DFT results

rVV10 predicts that La3YZn3Ga (R3m) (remark: doubtful: it includes the strain energy of another functional's geometry) has a ΔE_mix vs. R-3m La4Zn3Ga and R-3m Y4Zn3Ga of 15.34 meV/atom.